First-principles data

In2ZrF6 [P-3m1] | r²SCAN+rVV10 | electron density of states mass: 1.1 m_e | effective density of conduction states at 300 K: 3e+19 per cm³ | distance to the next conduction band: 1.57 eV | hole mass: 0.34 m_e | hole density of states mass: 0.72 m_e | effective density of valence states at 300 K: 1.5e+19 per cm³
Zn11Au4Ag9 [Cmmm] | DFT (r2SCAN) | plasma frequency: 6.18 eV | rms Fermi velocity: 9.98 ×10⁵ m/s | resistivity times mean free path: 13.7 ×10⁻¹⁶ Ω m² | lowest plasma frequency: 5.75 eV | highest plasma frequency: 6.85 eV | resistivity times mean free path along best axis: 10.6 ×10⁻¹⁶ Ω m²
Au7Pd4Mn [P-1] | DFT (r2SCAN) | shear modulus: 37.9 GPa | Young's modulus: 105 GPa | Poisson ratio: 0.39 | density: 15.7 g/cm³ | hydrostatic bulk modulus: 159 GPa | universal anisotropy index: 0.94
BaMnGe2S6 [C2/c] | DFT (r2SCAN) | bulk over shear modulus: 1.93 | longitudinal sound speed: 4.60 km/s | transverse sound speed: 2.55 km/s | mean sound speed: 2.84 km/s | Debye temperature: 294 K | minimum lattice thermal conductivity: 0.65 W/(m K)